Task: estimate the PBEsol result for the point defect Va_Sc^{0} in ScGaAl2O6 (R3, No. 146) (cell size N_atoms = 40).
Answer: average nearest-neighbor outward relaxation at the defect site 0.153 Å and greatest distance moved by any host atom 0.201 Å

Q: What does PBEsol give for the point defect In_Li^{0} in InLiO (P4/mmm, No. 123) (-1.5% biaxial epitaxial strain on (001) (ordered-phase indexing), 24-atom simulation cell)?
A: The average nearest-neighbor outward relaxation at the defect site is 0.037 Å and the greatest distance moved by any host atom is 0.077 Å.

Q: What does PBEsol+D3(BJ) give for the (010) face of In3GaN4 (Cm, No. 8) (thickness t = 5.2 Å)?
A: The EA is 4.74 eV.

Task: estimate the PBE+rVV10L result for the (001) face of NaCl-type barium selenide (thickness t = 9.9 Å).
Answer: EA 2.40 eV
As measured, BaSe (cubic, Fm-3m) has an electron affinity of 0.95 eV (298 K).

Q: What does r²SCAN+D4 give for the point defect Va_Bi^{0} in beta-potassium bismuth sulfide (cell size N_atoms = 28)?
A: The total spin magnetic moment of the cell is 2.999 μB and the maximum local spin moment is 0.162 μB.

Q: What does PET-OMat-S (machine-learned potential) give for the point defect Ga_Pt in C15 SrPt2 (site fraction 1/16)?
A: The substitution energy is 0.12 eV.

Task: estimate the PBE result for the (11-20) face of InAlAsSb (R3m, No. 160) (thickness t = 7.9 Å).
Answer: DOS within ~0.2 eV of E_F 0.268 states/eV per atom

Q: What does PBEsol give for the point defect Pb_Ge^{0} (next to 4 Si) in PbSi4Ge5 (I-4, No. 82) (cell size N_atoms = 30)?
A: The average nearest-neighbor outward relaxation at the defect site is 0.183 Å and the greatest distance moved by any host atom is 0.184 Å.

Q: What does GLLB-SC give for the (001) face of black zinc diphosphide (thickness t = 7.4 Å)?
A: The calculated minimum direct energy gap is 0.430 eV.
Experimentally, bulk ZnP2 (black modification (type 2), P21/c) has a band gap of 1.6 eV (single crystal, 2 K, from D exciton series, E perpendicular to c).

Q: What does PBEsol+D3(BJ) give for InGa3P3As (P1, No. 1)?
A: The harmonic average of the effective mass of holes over crystal directions is 0.155 m0.

Q: What does r2SCAN give for Pd4Se5S3 (R3)?
A: The D_calc is 6.619 g/cc, the mean NN distance is 2.352 Å, the lattice constant a is 8.658 Å, the cell length c is 10.63 Å, the average distance from Se to its 4 nearest neighbors is 2.522 Å and the average distance from S to its 4 nearest neighbors is 2.466 Å.

Task: estimate the PBEsol result for the (010) face of PtPdSi2 (P2_1/m, No. 11) (thickness t = 5.4 Å) (remark: doubtful: it includes the strain energy of another functional's geometry).
Answer: surface formation energy 1.71 J m-2

Q: What does PBEsol give for a neutral Si vacancy in SiGe2N4 (I-42d) (28-atom cell)?
A: The total spin magnetic moment of the cell is 4 μB and the maximum local spin moment is 0.475 μB.

Q: What does PW91 give for the (0001) face of δ-Al3Ni2 (P-3m1, No. 164) (thickness t = 4.9 Å)?
A: The surface formation energy is 1.72 J m-2.

Task: estimate the PBE result for the (11-20) face of Nb3VC2N2 (P-6m2, No. 187) (thickness t = 5.4 Å).
Answer: surface formation energy 1.54 J m-2

Q: What does r2SCAN give for the point defect Hf_Sc in scandium aluminate perovskite (Pnma, No. 62) (25% Hf-doped)?
A: The lattice constant a is 5.292 Å, the unit-cell parameter b is 7.152 Å, the cell length c is 4.968 Å, the mean dopant-site bond length (CN = 8) is 2.235 Å and the change in cell volume per atom is 1.028 %.

Task: estimate the HSE03 result for the point defect Va_Se^{0} in CdHgSSe (Pmm2, No. 25) (cell size N_atoms = 32).
Answer: calculated widest band gap in the vicinity of the Fermi level 1.403 eV and calculated energy gap between occupied and unoccupied states 1.403 eV

Q: What does PBEsol give for the (101) face of C16 Zr2Fe (thickness t = 6.3 Å)?
A: The E_vac − E_F is 3.85 eV.

Q: What does rev-vdW-DF2 give for Fe substituting for Mo in WMoTe4 (P-6m2) (1 in 4)?
A: The lattice constant a is 3.542 Å, the cell length c is 14.02 Å, the mean dopant-site bond length (CN = 6) is 2.658 Å and the change in cell volume per atom is -0.151 %.

Task: estimate the optB86b-vdW result for a two-dimensional crystal of ZrSnS2Se2 (P2/m, No. 10) (1L) (remark: doubtful: it includes the strain energy of another functional's geometry).
Answer: formation enthalpy -0.86 eV atom⁻¹

Task: estimate the PBE+D3 result for the (010) face of MgZn3S3Se (Cm, No. 8) (thickness t = 7.8 Å).
Answer: EA 3.21 eV

Task: estimate the PET-OMat-S (machine-learned potential) result for CoIrNi2Si8 (C2/m, No. 12).
Answer: formation enthalpy -0.42 eV atom⁻¹

Q: What does PBE give for the (11-20) face of MnFeSe2 (P-3m1, No. 164) (thickness t = 3.8 Å)?
A: The total magnetic moment per atom is 2.04 μ_B/atom.

Q: What does HSE06 give for CsRbScInF6 (F-43m, No. 216) (remark: doubtful: it includes the strain energy of another functional's geometry)?
A: The alloy formation enthalpy from the Fm-3m parent compounds Cs2ScInF6 and Rb2ScInF6 is 1.152 meV per atom.

Task: estimate the r2SCAN result for the (110) surface of Ti2HfCN2 (I4/mmm) (4.4 Å film).
Answer: E_vac − E_F 2.63 eV

Q: What does r2SCAN give for La2CeIr9 (R3m, No. 160)?
A: The volume per atom is 18.3 A^3/atom.

Q: What does PBE give for Pb substituting for Ga (next to 1 As and 3 Sb) in Ga5PAs2Sb2 (Imm2) (10% Pb)?
A: The lattice constant a is 4.202 Å, the unit-cell parameter b is 21.38 Å, the cell length c is 5.913 Å, the mean dopant-site bond length (CN = 4) is 2.885 Å and the change in cell volume per atom is 4.281 %.

Task: estimate the LDA result for a neutral Si vacancy (site 3 of 5) in Co4NiSi10 (C2/m) (45-atom cell).
Answer: DOS within ~0.4 eV of E_F 0.331 states/eV per atom

Task: estimate the PBE+D3(BJ) result for a sheet of In5GaSe5S (Cm) (2 layers).
Answer: energy of cleavage 0.31 J m-2

Task: estimate the r2SCAN result for CSi3 (P3m1, No. 156) (-0.5% biaxial strain in the (0001) plane) (remark: doubtful).
Answer: DOS within ~0.4 eV of E_F 0.184 states/eV per atom

Task: estimate the PBEsol result for the (11-20) face of TlBiSeTe (R3m, No. 160) (thickness t = 6.6 Å).
Answer: surface formation energy 0.48 J m-2

Q: What does MACE-MPA-0 (machine-learned potential) give for CdZn2O3 (Cm)?
A: The volume per atom is 13.8 A^3/atom.